[r2SCAN+rVV10] Hf0.5Zr0.5O2 in the tetragonal P42/nmc structure with Sr replacing 3.12% of the cations, charge-balanced by vacancies on 1.56% of the O sites, clamped to the polar phase's (111) plane at 0% biaxial strain, in its own lowest orientation, one quasi-random Zr16Hf15SrO63 cell: average Bader charge of Zr = 2.69 e
[r2SCAN+rVV10] polar orthorhombic (Pca21) ZrO2 with N on 1.56% of the anion sites and H on 1.56% of the anion sites, stress-free, Zr32O62NH cell: average Bader charge of Zr = 2.68 e, average Bader charge of O = -1.35 e, average Bader charge of N = -1.69 e, average Bader charge of H = -0.64 e